Calculations on P63mc ZnO containing 1.2×10²¹ cm⁻³ of Ge_Zn substitutional defects (2.78% of Zn sites) (periodic doping, neutral charge state, lattice vectors held at pristine r2SCAN values, 3m symmetry at the dopant, SOC off) with HSE06 on r²SCAN geometries (remark: not checked against measurements; another form is close in energy, and other methods may prefer it) yield a ΔE$_{VBM}$ (doped minus undoped, host cores aligned) of -0.038 eV, a band-unfolding weight of the VBM state of 88 %, a Ge contribution to the valence band maximum of 0.0 %, an energy shift of the bottom of the conduction band on doping, with the cores of the host atoms lined up of -0.401 eV, a spectral weight P$_{Km}$(k) of the conduction band edge state of 95 % and a proportion of the CBM wavefunction residing on Ge of 4.1 %. Calculations on an unsupported 8-cation-layer (011) slab cleaved from ferroelectric o-Hf$_{0.5}$Zr$_{0.5}$O$_2$ (Pca21) (polarization along the c axis, alternating Hf/Zr layers, coverage of 1 HCl per 37 Å² on each surface) with r²SCAN+rVV10 (remark: not checked against measurements; includes the effect of the field from its faces' net charge; it may have no barrier to the lower form; only metastable) yield a surface excess stress per side of the slab, parallel to the 5.25 Å cell axis (negative if compressive) of -1.06 N/m, an excess stress per surface transverse to the 5.25 Å cell edge (positive values tensile) of 0.14 N/m and a magnitude of the excess shear force per unit length per face along the 5.25 Å cell edge of 0.26 N/m. With rev-vdW-DF2 with HSE06 band edges, we obtain for Ba on Ga's site in Ga7AlAs8 (F-43m) (an ordered alloy, on the 24g site with 4 As neighbours at a mean 2.46 Å, with the pure elements as reservoirs) (remark: not converged with the cell's size; not checked against measurements) a defect formation enthalpy with the Fermi energy at midgap of 1.29 eV and a favored charge state for the Fermi level at the gap center of -1 e. Calculations on the reaction Cu(hfac)(cod)* → Cu(cyclo[CCH2CH2CHCHCH2CH2CH])(hfac)* + H* on Al-terminated θ-CuAl2(001) precovered with 21.9 Cu per nm² (1.83 nm² cell, cod: 1,5-cyclooctadiene, hfac: hexafluoroacetylacetonate) with harmonic transition-state theory on rev-vdW-DF2 (remark: this method missed its lab check on clean surfaces' barriers; the surface itself rearranges; counts from the reactant's rearranged layer; the layer is metastable; may be too fast, as any rise to the separated fragments isn't counted) yield a log10 of the reactive sticking coefficient at 300 °C of 0.0. With HSE06 ΔSCF on r²SCAN geometries, we obtain for a vacant As site complexed with a Ga-on-As antisite (VAs–GaAs) in zinc-blende GaAs (charge +1, atom: Ga with 3 As at 2.40 to 2.41 Å, 3.6 Å from the defect) (remark: such values missed their lab check, which had only other elements; one k-point can split like atoms by about 0.3 eV) a Ga 2p core-level shift (CLS) referenced to the ideal bulk crystal of 0.65 eV. With HSE, we obtain for the N interstitial complexed with Ge at a substitutional site (N$_{\mathrm{i}}$–Ge$_{\mathrm{Si}}$) in c-Si (total magnetic moment 1 μB for q = 0 and 0 μB for q = -1, metastable configuration at q = 0) (remark: such energies were too low in their lab check) a vertical transition energy for radiative electron capture, initial charge state 0 of 0.64 eV, an optical ionization energy (vertical) for electron detrapping from charge -1 of 0.93 eV, a vertical luminescence energy for valence-band hole capture, initial defect charge -1 of 0.21 eV and an E$_{abs}$ for hole photoemission to the valence band from q = 0 (vertical) of 0.50 eV. With transition-state theory with Eckart tunneling on PBE0-D3(BJ)//ωB97X-D3(BJ), we obtain for the gas-phase proton-transfer reaction AlHCl$_2$ + H$_2$ → AlH$_2$Cl + HCl (remark: the same calculation in ωB97M-V missed its lab check on rates) a log₁₀ of the second-order rate constant (cm³ molecule⁻¹ s⁻¹) in the infinite-pressure limit at 100 °C of -29.3, a log₁₀ of the second-order rate constant (cm³ molecule⁻¹ s⁻¹) in the infinite-pressure limit at 200 °C of -25.5, a log₁₀ of the second-order rate constant (cm³ molecule⁻¹ s⁻¹) in the infinite-pressure limit at 300 °C of -23.0 and a log₁₀ of the second-order rate constant (cm³ molecule⁻¹ s⁻¹) in the infinite-pressure limit at 400 °C of -21.3. With RPBE//rev-vdW-DF2, we obtain for conversion of Pt(acac)* and O* into Pt* and CH$_3$C(O)$_2$CHC(CH$_3$)O* on an Pt(111) slab (acac: acetylacetonate) (remark: the path may rise further; the barrier may be too low, as DFT didn't follow the whole path; only an estimate, as no saddle converged) an activation energy relative to the separately adsorbed reactants of 2.55 eV. Calculations on an O atom (bonded to 4 In at 2.15 to 2.23 Å) in amorphous indium gallium oxide with an atomic In:Ga ratio of 3:1 (quenched sample no. 7, free of defects) with HSE06 on r²SCAN geometries (remark: such values missed their lab check; a learned potential made the glass) yield a ¹⁷O quadrupolar coupling constant C_Q of -2.26 MHz. With ωB97M-V/SMD//B3LYP-D4 with no outer waters, we obtain for the aqueous conversion of [La(C2O4)2(H2O)4]⁻ (dodecahedral, singlet, ligand bound by 4 carboxyl O) to [La(C2O4)2(H2O)3]⁻ (pentagonal bipyramidal, singlet, ligand bound by 4 carboxyl O) (balanced by liquid water; ligand, in any protonation state: oxalate) (remark: not checked against measurements) a ΔG° at 25 °C of 3.5 kJ mol⁻¹. With r²SCAN+rVV10, we obtain for (Ca, Ti) co-doped layered hexagonal AlN with 16.7% Ca and 16.7% Ti on the cation sites, layers held flat (wz (0001) in-plane lattice, ε$_∥$ = -3%, 1 SQS, Al$_{32}$Ca$_8$Ti$_8$N$_{48}$) a mean Bader net atomic charge on aluminum of 2.47 e, a mean Bader net atomic charge on calcium of 1.41 e, a mean Bader net atomic charge on titanium of 2.03 e and a mean Bader net atomic charge on nitrogen of -2.22 e. Calculations on the reaction Si-C + CH3OH → Si-OCH3 + H-C of one molecule with one Si-C bond in organosilicate glass (SiCOH) with CH2 as a quarter of its bridges (modelled as Si32C16O48H32) (at one 1.86 Å bond picked as typical, with the attacked Si bonded to 2 O and 2 C, and the leaving C to 2 H and 2 Si at angles of 108°, 110° and 118° to the bond) with r²SCAN+rVV10 (remark: not checked against measurements; the glass is a bond-switching model) yield a ΔE(free molecule + empty glass → pre-reaction complex) of -0.62 eV. With harmonic transition-state theory on rev-vdW-DF2, we obtain for the reaction ZrI$_4$* + AlH$_3$* → AlH$_3$I* + ZrI$_3$* on D0₂₃-structured ZrAl$_3$(110) with Al termination (remark: this method missed its lab check on barriers) a lg(k$_f$/s⁻¹) at 200 °C, site-normalised, unit coverages of 4.3, a lg(k$_f$/s⁻¹) at 300 °C, site-normalised, unit coverages of 5.7, a lg(k$_f$/s⁻¹) at 400 °C, site-normalised, unit coverages of 6.7 and a log10 of the reverse rate constant in s⁻¹ at 300 °C, per site at unit coverages of 8.8. With HSE, we obtain for a •N≡Ga3 dangling bond with an added F, near the interface of Si$_3$N$_4$ on polar-face GaN (interface 2 (Si$_3$N$_4$ on N-polar GaN(000$\bar{1}$)), 1.0 Å into the GaN) (remark: one site in one model; a lower structure may be missing; the passivant doesn't stay bonded at the defect; the defect moves or rebonds away from this site; its depth differs with its charge; this method missed its lab check) a -1/-2 CTL relative to the GaN VBM of 1.58 eV. With r²SCAN+rVV10, we obtain for the reaction O-AlMe(OiPr)* + O3 → O-Al(OiPr)(CH2-OOOH)* (oxidant's insertion; following O-H* + AlMe2(OiPr) → O-AlMe(OiPr)* + CH4; the grafted Al is bonded to one O and one OH of the surface) on hydroxylated α-Al2O3(0001), with 15.3 bridging OH per nm² (1.37 nm² cell) (remark: not checked against measurements; an electron probably moves on adsorption; its electronic state is in doubt; the surface has already gained unpaired spins) an energy of adsorption before reaction, with negative values for bound states of -1.22 eV. Calculations on a Ru-on-Si substitution (RuSi) in 4H-SiC (at the h site of Si, total magnetic moment 1 μ_B for q = +1 and 0 μ_B for q = 0) with DD-r²SCAN (remark: such values missed their lab check) yield a vertical transition energy for radiative electron capture, initial charge state +1 of 2.38 eV, an optical ionization energy (vertical) for electron detrapping from charge 0 of 2.87 eV, a vertical luminescence energy for valence-band hole capture, initial defect charge 0 of 0.64 eV and an E$_{abs}$ for hole photoemission to the valence band from q = +1 (vertical) of 1.12 eV.